Computed values

Cs2Hg2Se3 (space group C2/m) was studied in HLE17 (remark: doubtful), where its hole effective mass (harmonic mean over directions) equals 0.916 m_0.

the sodium indium hafnium fluoride NaInHfF6 (space group P312, No. 149) (+3% biaxial strain in the (10-10) plane, other dimensions held) was studied in BLYP, where its hole effective mass (harmonic mean over directions) equals 1.637 m_0, its elastic strain energy equals 4.705 meV atom⁻¹ and its ⟨σ_∥⟩ (tension positive) equals 1.152 GPa.

CH2Br2 (space group C2/c) was studied in LDA (remark: doubtful), where its hole effective mass (harmonic mean over directions) equals 3.298 m_0.

Within rev-vdW-DF2, the lead cadmium selenide Pb3CdSe4 (space group Amm2, No. 38) is found to have a hole effective mass (harmonic mean over directions) of 0.186 m_0.

Within PBEsol, Be2Zn5S5Se2 (space group R3m, No. 160) is found to have a hole effective mass (harmonic mean over directions) of 0.390 m_0.

Within r2SCAN+rVV10, ZnGa2S4 (zinc thiogallate) (space group P-3m1, No. 164) is found to have a hole effective mass (harmonic mean over directions) of 0.543 m_0.

the hafnium tin selenide HfSn4Se10 (space group P-3m1, No. 164) (+1% biaxial strain in the (0001) plane) was studied in LDA, where its hole effective mass (harmonic mean over directions) equals 0.626 m_0.

Within rVV10, HgInTeI (space group P3m1, No. 156) is found to have a hole effective mass (harmonic mean over directions) of 0.268 m_0, an arithmetic mean of the Voigt and Reuss shear moduli of 10.29 GPa, a Young's modulus (Voigt–Reuss–Hill average) of 26.82 GPa, a C11 of 40.88 GPa and a C12 of 13.11 GPa.

the lithium ytterbium selenide LiYbSe2 (space group R-3m, No. 166) was studied in BEEF-vdW (remark: 4f levels left out), where its hole effective mass (harmonic mean over directions) equals 0.702 m_0, its arithmetic mean of the Voigt and Reuss shear moduli equals 27.61 GPa, its Young's modulus (Voigt–Reuss–Hill average) equals 68.73 GPa, its C11 equals 99.45 GPa and its C12 equals 26.37 GPa.

chalcopyrite zinc silicon phosphide (+1.6% biaxial strain in the (001) plane) was studied in LDA, where its hole effective mass (harmonic mean over directions) equals 0.257 m_0. In the lab, unstrained ZnSiP2 (I-42d) shows a hole mass of 0.4 m_e.

Within r2SCAN, the strontium scandium zirconium oxide SrSc2ZrO6 (space group P4/mmm, No. 123) is found to have a hole effective mass (harmonic mean over directions) of 0.993 m_0.

SrCu3Ge4O12 (space group Im-3, No. 204) was studied in AM05 (remark: doubtful), where its hole effective mass (harmonic mean over directions) equals 4.600 m_0.

TiSi4C5 (space group R3m, No. 160) was studied in GFN1-xTB (tight binding), where its hole effective mass (harmonic mean over directions) equals 1.300 m_0.

Within MS0, β-germanium nitride (space group P6_3/m, No. 176) (+3.6% shear strain between [1-100] and [11-20]) (remark: doubtful) is found to have a hole effective mass (harmonic mean over directions) of 5.994 m_0.

Within HSE06+D3, SiP2O6F2 (space group P-3) (-1.5% biaxial strain in the (0001) plane) (remark: doubtful) is found to have a hole effective mass (harmonic mean over directions) of 2.713 m_0.

the magnesium cadmium mercury sulfide MgCd2HgS4 (space group I-42m, No. 121) (-0.8% uniaxial strain along [100]) was studied in PBEsol, where its hole effective mass (harmonic mean over directions) equals 0.359 m_0, its median optical transition energy equals 5.405 eV, its elastic strain energy equals 0.148 meV atom⁻¹ and its uniaxial stress (+ tensile, − compressive) equals -0.206 GPa.